Calculations on the surface reaction CH₃CH₂C(O)CHCCHCHCH* + O* ⟶ CH₃CHC(O)CHCCHCHCH* + OH* on the Ru(0001) slab with rev-vdW-DF2 (remark: the barrier may be too low, as DFT didn't follow the whole path) yield a breaking C-H bond distance at the TS of 1.58 Å, a d(H–O) at the transition state for the incipient bond of 1.11 Å, a ν‡ (magnitude of the imaginary frequency, fixed slab) of 543 cm^-1, a q_ads(TS), net Bader charge of -1.82 e and a ZPVE correction to the forward barrier height of -0.13 eV.

Calculations on the reaction Mo(PhEt)2* + O* → Mo(cyclo[C(CHCH3)CHCHCHCHCH])(PhEt)* + OH* on Mo(321) (PhEt: ethylbenzene) with rev-vdW-DF2 (remark: the barrier may be too low, as DFT didn't follow the whole path) yield a breaking C-H bond distance at the TS of 1.62 Å, a d(H–O) at the transition state for the incipient bond of 1.08 Å, a ν‡ (magnitude of the imaginary frequency, fixed slab) of 378 cm^-1, a q_ads(TS), net Bader charge of -2.39 e and a ZPVE correction to the forward barrier height of -0.15 eV.